Computed values

bare HfO$_{2}$(001) (monoclinic, rearranged, 5.7 O replaced per nm², 2 F added per O removed), 1.05 nm² surface cell | r2SCAN+rVV10 | average Bader charge, before surface modification, on surface Hf atoms that receive 2 added F: 2.64 e | mean Bader charge of surface Hf bonded to 2 added F, after modification: 2.74 e | mean interatomic distance, prior to modification, along the Hf–O back bonds that stay intact, for surface Hf binding 2 added F: 2.123 Å | average backbond length to O after the modification for surface Hf bound to 2 of the added F (intact backbonds only): 2.106 Å
restructured a-Al$_{2}$O$_{3}$ with F after adsorption of 5.4 HF molecules per nm², 1.11 nm² surface cell | r2SCAN+rVV10 (remark: a rebuilt layer, which a real surface needn't reach; one patch of a glass that a learned potential made) | average Bader charge, before surface modification, on surface Al atoms that receive 1 added F: 2.59 e | mean Bader charge of surface Al bonded to 1 added F, after modification: 2.61 e | pre-modification mean length of intact back-bonds to F and O at surface Al sites that receive 1 added F: 1.807 Å | mean bond length of the unbroken Al–F and Al–O backbonds after surface modification (surface Al bound to 1 of the added F atoms): 1.850 Å
initially bare amorphous InGaZnO4, after replacing 0.9 O per nm² by 2 Cl each, 1.16 nm² cell | r2SCAN+rVV10 (remark: one patch of a glass that a learned potential made) | average Bader charge, before surface modification, on surface Zn atoms that receive 1 added Cl: 1.29 e | mean Bader charge of surface Zn bonded to 1 added Cl, after modification: 1.28 e | mean interatomic distance, prior to modification, along the Zn–O back bonds that stay intact, for surface Zn binding 1 added Cl: 1.950 Å | average backbond length to O after the modification for surface Zn bound to 1 of the added Cl (intact backbonds only): 1.952 Å
S-adsorbed Cu(110) (θ = 11.2 S/nm², initially adsorbate-free surface), 0.72 nm² surface cell | r2SCAN+rVV10 (remark: a rebuilt layer, which a real surface needn't reach) | average Bader charge, before surface modification, on surface Cu atoms that receive 2 added S: 0.00 e | mean Bader charge of surface Cu bonded to 2 added S, after modification: 0.25 e | pre-modification average Cu–Cu back-bond distance (bonds that remain unbroken) at surface Cu sites that bind 2 added S: 2.502 Å | mean d(Cu–Cu) of intact back bonds, post-modification, surface Cu with 2 added S: 2.557 Å
HCl-covered rutile TiO$_{2}$(110) (7.8 HCl/nm², initially bare), 1.15 nm² surface cell | r2SCAN+rVV10 (remark: a rebuilt layer, which a real surface needn't reach; sensitive to the slab's thickness) | average Bader charge, before surface modification, on surface Ti atoms that receive 1 added Cl: 2.33 e | mean Bader charge of surface Ti bonded to 1 added Cl, after modification: 2.32 e | mean interatomic distance, prior to modification, along the Ti–O back bonds that stay intact, for surface Ti binding 1 added Cl: 1.961 Å | average backbond length to O after the modification for surface Ti bound to 1 of the added Cl (intact backbonds only): 1.955 Å
O-adsorbed Al(100) (θ = 12.6 O/nm², initially adsorbate-free surface), 1.27 nm² surface cell | r2SCAN+rVV10 (remark: a rebuilt layer, which a real surface needn't reach) | average Bader charge, before surface modification, on surface Al atoms that receive 2 added O: 0.00 e | mean Bader charge of surface Al bonded to 2 added O, after modification: 1.49 e | pre-modification average Al–Al back-bond distance (bonds that remain unbroken) at surface Al sites that bind 2 added O: 2.831 Å | mean d(Al–Al) of intact back bonds, post-modification, surface Al with 2 added O: 2.921 Å
hydroxylated wurtzite ZnO(0001), with 5.6 bridging OH per nm², after adsorbing 0.9 HCl per nm², 1.08 nm² cell | r2SCAN+rVV10 (remark: a rebuilt layer, which a real surface needn't reach; the polar slab has an unscreened field) | average Bader charge, before surface modification, on surface Zn atoms that receive 1 added Cl: 1.30 e | mean Bader charge of surface Zn bonded to 1 added Cl, after modification: 1.30 e | mean interatomic distance, prior to modification, along the Zn–O back bonds that stay intact, for surface Zn binding 1 added Cl: 2.004 Å | average backbond length to O after the modification for surface Zn bound to 1 of the added Cl (intact backbonds only): 2.008 Å
H-adsorbed Ni(110) (θ = 1.5 H/nm², initially adsorbate-free surface), 0.68 nm² surface cell | r2SCAN+rVV10 (remark: its electronic state is in doubt) | average Bader charge, before surface modification, on surface Ni atoms that receive 1 added H: 0.00 e | mean Bader charge of surface Ni bonded to 1 added H, after modification: 0.10 e | pre-modification average Ni–Ni back-bond distance (bonds that remain unbroken) at surface Ni sites that bind 1 added H: 2.424 Å | mean d(Ni–Ni) of intact back bonds, post-modification, surface Ni with 1 added H: 2.436 Å
O-adsorbed Ru(10-10) (θ = 4.4 O/nm², initially adsorbate-free surface), 0.92 nm² surface cell | r2SCAN+rVV10 (remark: r2SCAN+rVV10's magnetism here may be an artefact) | average Bader charge, before surface modification, on surface Ru atoms that receive 1 added O: -0.04 e | mean Bader charge of surface Ru bonded to 1 added O, after modification: 0.28 e | pre-modification average Ru–Ru back-bond distance (bonds that remain unbroken) at surface Ru sites that bind 1 added O: 2.633 Å | mean d(Ru–Ru) of intact back bonds, post-modification, surface Ru with 1 added O: 2.655 Å
a-SiO$_{2}$ with free OH groups (restructured, HF uptake of 2.8 molecules nm⁻²), 1.45 nm² surface cell | r2SCAN+rVV10 (remark: a rebuilt layer, which a real surface needn't reach; one patch of a glass that a learned potential made) | average Bader charge, before surface modification, on surface O atoms that receive 1 added H: -1.67 e | mean Bader charge of surface O bonded to 1 added H, after modification: -1.47 e | mean interatomic distance, prior to modification, along the O–Si back bonds that stay intact, for surface O binding 1 added H: 1.629 Å | average backbond length to Si after the modification for surface O bound to 1 of the added H (intact backbonds only): 1.606 Å
hydroxylated m-ZrO$_{2}$(-111) (4.5 bridging OH nm⁻²) after exchange of 0.8 OH nm⁻² for Br, 1.33 nm² surface cell | r2SCAN+rVV10 | average Bader charge, before surface modification, on surface Zr atoms that receive 1 added Br: 2.67 e | mean Bader charge of surface Zr bonded to 1 added Br, after modification: 2.62 e | mean interatomic distance, prior to modification, along the Zr–O back bonds that stay intact, for surface Zr binding 1 added Br: 2.177 Å | average backbond length to O after the modification for surface Zr bound to 1 of the added Br (intact backbonds only): 2.161 Å
a rearranged form of amorphous Si3N4 with NH2 and NH, after adsorbing 1.7 HCl per nm², 1.16 nm² cell | r2SCAN+rVV10 (remark: a rebuilt layer, which a real surface needn't reach; one patch of a glass that a learned potential made) | average Bader charge, before surface modification, on surface Si atoms that receive 1 added Cl: 3.21 e | mean Bader charge of surface Si bonded to 1 added Cl, after modification: 3.18 e | mean interatomic distance, prior to modification, along the Si–N back bonds that stay intact, for surface Si binding 1 added Cl: 1.705 Å | average backbond length to N after the modification for surface Si bound to 1 of the added Cl (intact backbonds only): 1.710 Å
initially bare AlN(10-10), after adsorbing 6.5 H per nm², 0.93 nm² cell | r2SCAN+rVV10 | average Bader charge, before surface modification, on surface N atoms that receive 1 added H: -2.42 e | mean Bader charge of surface N bonded to 1 added H, after modification: -2.06 e | mean interatomic distance, prior to modification, along the N–Al back bonds that stay intact, for surface N binding 1 added H: 1.804 Å | average backbond length to Al after the modification for surface N bound to 1 of the added H (intact backbonds only): 1.893 Å
initially unpassivated, dimerized silicon (100) in the buckled p(2×2) structure, after adsorbing 16.9 fluorine atoms per nm², 1.18 nm² surface cell | r2SCAN+rVV10 (remark: a rebuilt layer, which a real surface needn't reach) | average Bader charge, before surface modification, on surface Si atoms that receive 2 added F: -0.01 e | mean Bader charge of surface Si bonded to 2 added F, after modification: 1.54 e | pre-modification average Si–Si back-bond distance (bonds that remain unbroken) at surface Si sites that bind 2 added F: 2.358 Å | mean d(Si–Si) of intact back bonds, post-modification, surface Si with 2 added F: 2.327 Å
initially bare RuAl(110), after adsorbing 4.0 Br per nm², 1.00 nm² cell | r2SCAN+rVV10 (remark: r2SCAN+rVV10's magnetism here may be an artefact) | average Bader charge, before surface modification, on surface Ru atoms that receive 1 added Br: -1.83 e | mean Bader charge of surface Ru bonded to 1 added Br, after modification: -1.62 e | mean interatomic distance, prior to modification, along the Ru–Al back bonds that stay intact, for surface Ru binding 1 added Br: 2.577 Å | average backbond length to Al after the modification for surface Ru bound to 1 of the added Br (intact backbonds only): 2.590 Å
hydroxylated rutile SnO2(110), with 4.7 terminal OH and 4.7 bridging OH per nm², after adsorbing 6.2 HF per nm², 1.29 nm² cell | r2SCAN+rVV10 (remark: sensitive to the slab's thickness) | average Bader charge, before surface modification, on surface O atoms that receive 1 added H: -1.24 e | mean Bader charge of surface O bonded to 1 added H, after modification: -1.25 e